Computed values

| Crystal | System | Functional | Remark | Polarisation switching barrier [meV per formula unit] |
|---|---|---|---|---|
| polar Pca2₁ phase of Hf0.5Zr0.5O2 with 6.25 cat.% Ga and compensating vacancies on 1.56% of O sites | (001) film, +1% biaxial strain, Hf15Zr15Ga2O63 SQS cell, homogeneous polarization switching with polar and spacer layers interchanged | HSE06 on r2SCAN+rVV10 geometries | not checked against measurements; may be too low, as this method's own top may lie elsewhere | 14.1 |
| polar Pca2₁ phase of ZrO2 with 3.12 cat.% Ba and compensating vacancies on 1.56% of O sites | film orientation (001), -3% biaxial strain, single quasi-random Zr31BaO63 supercell, lowest unconstrained path located for switching 32 formula units | r2SCAN | not checked against measurements; the path passes a structure below both polar states | 22.2 |
| polar orthorhombic (Pca21) ZrO2 with Ce on 12.5% of the cation sites, with the dopants filling adjacent cation planes in turn, normal to the polar phase's b axis | stress-free, Zr28Ce4O64 cell, lowest unconstrained path found for polarization reversal in 32 formula units | PBEsol | not checked against measurements | 15.2 |
| polar orthorhombic HfO2 with Zr substituting for 75% of the cations | zero stress, single Zr24Hf8O64 SQS, lowest-energy unconstrained switching path found, 32 f.u. reversed | PBEsol | not checked against measurements; its saddle is one of uniform reversal | 49.7 |